Q: What does r2SCAN give for Ti substituting for Ni at the coincidence interface of NiAl(110) with Si-terminated 3C-SiC(111) (interfacial solute density of one atom per 1.16 nm², 10:14 surface cells in coincidence at 10.9°, SiC side strained by 1.4% and -0.6%) (remark: not checked against measurements; an idealized interface, with no sites tried inside the SiC)?
A: The segregation energy from a substitutional site in bulk NiAl (negative if bound) (most stable site) is -2.39 eV.

Q: What does r2SCAN give for Mn substituting for Al at the Σ9 (221)[1-10] symmetric tilt grain boundary in CsCl-type NiAl (substituting on the most compressed Al site, one solute atom per 0.74 nm²) (remark: not checked against measurements)?
A: The segregation energy from a substitutional site in bulk NiAl (negative if bound) is 0.02 eV.